Calculated properties

Q: What does optB88-vdW//rev-vdW-DF2 give for SiH₃SiHSiH₃ on Ni-terminated δ-Ni₂Si(100), axes b < a < c (remark: the same calculation in rev-vdW-DF2 missed its lab check; a bond is so stretched that an adsorbate may be little more than its pieces; some starts fell apart, so it may be short-lived)?
A: The formation energy (reference species: SiH₄(g), H₂(g)) is -3.27 eV.